First-principles data

a lone molybdenum adatom at a close-packed step on Mo(110) whose edge has germanium in every second site was studied in transition-state theory on r2SCAN+rVV10 (remark: this method missed its lab check on barriers; the adatom is metastable, as it's lower once it enters or rearranges the surface; a lower route may have been missed; the slab's magnetism may be an artefact; the added element's arrangement is assumed; the prefactor is assumed, and may be tenfold off), where its exchange rate per path for step descent at 25 °C equals 4800 s⁻¹, its exchange rate per path for step descent at 100 °C equals 260000 s⁻¹, its exchange rate per path for step descent at 250 °C equals 2.5e+07 s⁻¹ and its exchange rate per path for step descent at 400 °C equals 3.1e+08 s⁻¹.
a single silver adatom at an A-type step, with its square microfacet, on Co(0001) was studied in transition-state theory on r2SCAN+rVV10 with RPBE's prefactor (remark: this method missed its lab check on barriers; the prefactor is assumed, and may be tenfold off), where its exchange rate per path for step descent at 25 °C equals 1200 s⁻¹, its exchange rate per path for step descent at 100 °C equals 72000 s⁻¹, its exchange rate per path for step descent at 250 °C equals 7.6e+06 s⁻¹ and its exchange rate per path for step descent at 400 °C equals 1e+08 s⁻¹.
a single tungsten adatom at a close-packed step of Cu(100) was studied in transition-state theory on RPBE with r2SCAN+rVV10's prefactor (remark: the same calculation in r2SCAN+rVV10 missed its lab check on barriers; the adatom is metastable, as it's lower once it enters or rearranges the surface; functionals disagree on its spin; the prefactor is assumed, and may be tenfold off), where its exchange rate per path for step descent at 25 °C equals 2.7e+07 s⁻¹, its exchange rate per path for step descent at 100 °C equals 2.6e+08 s⁻¹, its exchange rate per path for step descent at 250 °C equals 3.5e+09 s⁻¹ and its exchange rate per path for step descent at 400 °C equals 1.5e+10 s⁻¹.
an isolated Al adatom at an In-alloyed B-type step edge on Al(111) (In in alternate edge sites) was studied in transition-state theory on RPBE with r2SCAN+rVV10's prefactor (remark: the same calculation in r2SCAN+rVV10 missed its lab check on barriers; the adatom is metastable, as it's lower once it enters or rearranges the surface; the added element's arrangement is assumed; the prefactor is assumed, and may be tenfold off; only a scale, as the barrier is under 3 kT), where its exchange rate per path for step descent at 250 °C equals 2.3e+11 s⁻¹ and its exchange rate per path for step descent at 400 °C equals 4e+11 s⁻¹.
an isolated Ir adatom at an Cu-alloyed B-type step edge on Ir(111) (Cu in alternate edge sites) was studied in transition-state theory on PBEsol with r2SCAN+rVV10's prefactor (remark: the same calculation in r2SCAN+rVV10 missed its lab check on barriers; the adatom is metastable, as it's lower once it enters or rearranges the surface; the added element's arrangement is assumed; the prefactor is assumed, and may be tenfold off), where its exchange rate per path for step descent at 25 °C equals 260 s⁻¹, its exchange rate per path for step descent at 100 °C equals 27000 s⁻¹, its exchange rate per path for step descent at 250 °C equals 5.1e+06 s⁻¹ and its exchange rate per path for step descent at 400 °C equals 9.4e+07 s⁻¹.
a lone Ru adatom on stepped Rh(111) at the B step (triangular microfacet) was studied in transition-state theory on r2SCAN+rVV10 with PBEsol's prefactor (remark: this method missed its lab check on barriers; the adatom is metastable, as it's lower once it enters or rearranges the surface; the program warned about an electronic state; functionals disagree on its spin; the slab's magnetism may be an artefact; the prefactor is assumed, and may be tenfold off; only a scale, as the barrier is under 3 kT), where its exchange rate per path for step descent at 25 °C equals 2.5e+11 s⁻¹, its exchange rate per path for step descent at 100 °C equals 4e+11 s⁻¹, its exchange rate per path for step descent at 250 °C equals 6.8e+11 s⁻¹ and its exchange rate per path for step descent at 400 °C equals 9.2e+11 s⁻¹.
a single Au adatom at a B-type step on Au(111) was studied in transition-state theory on RPBE with r2SCAN+rVV10's prefactor (remark: the same calculation in r2SCAN+rVV10 missed its lab check on barriers; the prefactor is assumed, and may be tenfold off), where its exchange rate per path for step descent at 25 °C equals 1.2e+06 s⁻¹, its exchange rate per path for step descent at 100 °C equals 2e+07 s⁻¹, its exchange rate per path for step descent at 250 °C equals 4.9e+08 s⁻¹ and its exchange rate per path for step descent at 400 °C equals 2.9e+09 s⁻¹.
Within transition-state theory on r2SCAN+rVV10, a single W adatom at a step along the close-packed direction of W(110) (remark: this method missed its lab check on barriers; the slab's magnetism may be an artefact; the prefactor is assumed, and may be tenfold off) is found to have an exchange rate per path for step descent at 25 °C of 7.3e-11 s⁻¹, an exchange rate per path for step descent at 100 °C of 2.2e-06 s⁻¹, an exchange rate per path for step descent at 250 °C of 0.29 s⁻¹ and an exchange rate per path for step descent at 400 °C of 200 s⁻¹.
a single titanium adatom at an A-type step, with its square microfacet, on Ru(0001) was studied in transition-state theory on r2SCAN+rVV10 with PBEsol's prefactor (remark: this method missed its lab check on barriers; the slab's magnetism may be an artefact; the prefactor is assumed, and may be tenfold off), where its exchange rate per path for step descent at 25 °C equals 1e+07 s⁻¹, its exchange rate per path for step descent at 100 °C equals 1.4e+08 s⁻¹, its exchange rate per path for step descent at 250 °C equals 2.6e+09 s⁻¹ and its exchange rate per path for step descent at 400 °C equals 1.4e+10 s⁻¹.
a single aluminum adatom at an A-type step, with its square microfacet, on Pt(111) was studied in transition-state theory on RPBE with PBEsol's prefactor (remark: the same calculation in r2SCAN+rVV10 missed its lab check on barriers; the prefactor is assumed, and may be tenfold off; only a scale, as the barrier is under 3 kT), where its exchange rate per path for step descent at 400 °C equals 2.6e+11 s⁻¹.
one adsorbed Re atom at an A-type step (square, {100}-like step face) on Re(0001) was studied in transition-state theory on PBEsol with r2SCAN+rVV10's prefactor (remark: the same calculation in r2SCAN+rVV10 missed its lab check on barriers; the prefactor is assumed, and may be tenfold off), where its exchange rate per path for step descent at 25 °C equals 0.51 s⁻¹, its exchange rate per path for step descent at 100 °C equals 190 s⁻¹, its exchange rate per path for step descent at 250 °C equals 150000 s⁻¹ and its exchange rate per path for step descent at 400 °C equals 6.5e+06 s⁻¹.